Simulation summary

At the r²SCAN with HSE06 band edges level, a V_P center in tetragonal Cd₂GeSiP₄ (I-4) (Δμ at the growth limit of lowest defect ΔHf) shows an E_form (EF at midgap) of 2.01 eV.
At the r²SCAN with HSE06 band edges level, a Mn_Mg center in B1 magnesium oxide (Δμ at the growth limit of lowest defect ΔHf) shows an E_form (EF at midgap) of 0.20 eV.
At the r²SCAN+rVV10 with HSE06 band edges level, an As_P center in monoclinic germanium phosphide (4i site at (0.04, 0, 0.33), under the growth conditions most favorable for the defect) shows an E_form (EF at midgap) of -0.01 eV.
According to r²SCAN with HSE06 band edges, an I_Se center in monoclinic Ba₂B₄Se₁₃ (P2₁/c) (Wyck. 4e, frac. coords 0.46 0.23 0.94, defect's lowest-energy growth limit) has an E_form (EF at midgap) of 1.61 eV.
At the r²SCAN with HSE06 band edges level, a Sr_Ag center in trigonal silver indium aluminum oxide (Ag₂InAlO₄) (P-3m1) (chemical potentials set by the host's decomposition products) shows an E_form (EF at midgap) of 2.20 eV.
According to r²SCAN+rVV10 with HSE06 band edges, a Sb_Te center in pyrite-type magnesium ditelluride (Δμ at the growth limit of lowest defect ΔHf) (remark: further charges may be stable) has an E_form (EF at midgap) of 1.24 eV.
According to r²SCAN+rVV10 with HSE06 band edges, an Oᵢ center in orthorhombic Te₂SO₇ (Pmn2₁) (Δμ at the growth limit of lowest defect ΔHf) (remark: further charges may be stable) has an E_form (EF at midgap) of 1.60 eV.
At the r²SCAN+rVV10 with HSE06 band edges level, a Li_Cd center in monoclinic copper cadmium aluminum telluride (CuCdAlTe₃) (Cm) (Δμ at the growth limit of lowest defect ΔHf) shows an E_form (EF at midgap) of -0.19 eV.